compound & space group & functional & mean electron effective mass [electron masses] \\
\hline
Ca2CN2H2 & P-3m1 & GLLB-SC & 0.89 \\